First-principles data

Rb3Sb2Br9 (P-3m1), n-type carriers | HSE06 with spin–orbit coupling | Seebeck coefficient at 900 K (doping 1e+18 per cm³): -668 μV/K | Seebeck coefficient at 900 K (doping 1e+19 per cm³): -470 μV/K | Seebeck coefficient at 900 K (doping 1e+20 per cm³): -272 μV/K | Seebeck coefficient at 900 K (doping 1e+21 per cm³): -78 μV/K
orthorhombic SrHfO3 (Pnma), n-type carriers | r²SCAN with spin–orbit coupling | Seebeck coefficient at 900 K (doping 1e+18 per cm³): -679 μV/K | Seebeck coefficient at 900 K (doping 1e+19 per cm³): -481 μV/K | Seebeck coefficient at 900 K (doping 1e+20 per cm³): -289 μV/K | Seebeck coefficient at 900 K (doping 1e+21 per cm³): -131 μV/K
CsLi2(NH2)3 (Cmcm), holes | r²SCAN with spin–orbit coupling | Seebeck coefficient at 900 K (doping 1e+18 per cm³): 735 μV/K | Seebeck coefficient at 900 K (doping 1e+19 per cm³): 537 μV/K | Seebeck coefficient at 900 K (doping 1e+20 per cm³): 340 μV/K | Seebeck coefficient at 900 K (doping 1e+21 per cm³): 154 μV/K
NZP-type SrTi4(PO4)6, holes | r²SCAN with spin–orbit coupling (remark: The holes are so heavy that they may hop rather than move in bands, which the calculation assumes) | Seebeck coefficient at 900 K (doping 1e+18 per cm³): 846 μV/K | Seebeck coefficient at 900 K (doping 1e+19 per cm³): 647 μV/K | Seebeck coefficient at 900 K (doping 1e+20 per cm³): 449 μV/K | Seebeck coefficient at 900 K (doping 1e+21 per cm³): 250 μV/K
Y2TeS2 (Immm), n-type carriers | HSE06 with spin–orbit coupling | Seebeck coefficient at 900 K (doping 1e+18 per cm³): -687 μV/K | Seebeck coefficient at 900 K (doping 1e+19 per cm³): -490 μV/K | Seebeck coefficient at 900 K (doping 1e+20 per cm³): -298 μV/K | Seebeck coefficient at 900 K (doping 1e+21 per cm³): -135 μV/K
AgAlSnTe4 (I-4), electrons | r²SCAN with spin–orbit coupling (remark: The undoped crystal's own electrons and holes change the coefficient by 10 μV/K or more up to 10¹⁹ per cm³ at 900 K, and the second set's often at heavier doping and lower temperature too. Those values hang on the gap, and on giving electrons and holes the same relaxation time. r2SCAN usually makes a gap too narrow. HSE06 gives these bands a gap of 0.96 eV) | Seebeck coefficient at 900 K (doping 1e+18 per cm³): -214 μV/K | Seebeck coefficient at 900 K (doping 1e+19 per cm³): -338 μV/K | Seebeck coefficient at 900 K (doping 1e+20 per cm³): -180 μV/K | Seebeck coefficient at 900 K (doping 1e+21 per cm³): -90 μV/K
ordered ZnGeAs0.5P1.5 (C2), holes | HSE06 with spin–orbit coupling | Seebeck coefficient at 900 K (doping 1e+18 per cm³): 656 μV/K | Seebeck coefficient at 900 K (doping 1e+19 per cm³): 459 μV/K | Seebeck coefficient at 900 K (doping 1e+20 per cm³): 270 μV/K | Seebeck coefficient at 900 K (doping 1e+21 per cm³): 114 μV/K
Pr2NCl3 (Ibam), holes | r²SCAN with spin–orbit coupling | Seebeck coefficient at 900 K (doping 1e+18 per cm³): 820 μV/K | Seebeck coefficient at 900 K (doping 1e+19 per cm³): 622 μV/K | Seebeck coefficient at 900 K (doping 1e+20 per cm³): 423 μV/K | Seebeck coefficient at 900 K (doping 1e+21 per cm³): 224 μV/K
fersmite (CaNb2O6), n-type carriers | HSE06 with spin–orbit coupling (remark: The electrons are so heavy that they may hop rather than move in bands, which the calculation assumes) | Seebeck coefficient at 900 K (doping 1e+18 per cm³): -864 μV/K | Seebeck coefficient at 900 K (doping 1e+19 per cm³): -666 μV/K | Seebeck coefficient at 900 K (doping 1e+20 per cm³): -467 μV/K | Seebeck coefficient at 900 K (doping 1e+21 per cm³): -267 μV/K
GeO (Pbcm), holes | HSE06 with spin–orbit coupling | Seebeck coefficient at 900 K (doping 1e+18 per cm³): 734 μV/K | Seebeck coefficient at 900 K (doping 1e+19 per cm³): 535 μV/K | Seebeck coefficient at 900 K (doping 1e+20 per cm³): 338 μV/K | Seebeck coefficient at 900 K (doping 1e+21 per cm³): 151 μV/K
LaTaS4 (I4_1/amd), n-type carriers | HSE06 with spin–orbit coupling | Seebeck coefficient at 900 K (doping 1e+18 per cm³): -599 μV/K | Seebeck coefficient at 900 K (doping 1e+19 per cm³): -402 μV/K | Seebeck coefficient at 900 K (doping 1e+20 per cm³): -213 μV/K | Seebeck coefficient at 900 K (doping 1e+21 per cm³): -61 μV/K
ordered Ba0.75Sr0.25Si2O2N2 (P1), holes | r²SCAN with spin–orbit coupling | Seebeck coefficient at 900 K (doping 1e+18 per cm³): 750 μV/K | Seebeck coefficient at 900 K (doping 1e+19 per cm³): 552 μV/K | Seebeck coefficient at 900 K (doping 1e+20 per cm³): 355 μV/K | Seebeck coefficient at 900 K (doping 1e+21 per cm³): 172 μV/K